Computed values

Q: What does r²SCAN give for AgHg2AsO4 (Pbam)?
A: The field gradient Vzz (Hg) is -30.7 ×10²¹ V/m², the field gradient's asymmetry (Hg) is 0.03, the quadrupole coupling size (Hg) is 287 MHz and the highest NQR line (Hg) is 143 MHz.

Q: What does r²SCAN give for Sc3Pt2In3 (P-62m)?
A: The field gradient Vzz (Pt) is 24.6 ×10²¹ V/m² and the field gradient's asymmetry (Pt) is 0.00.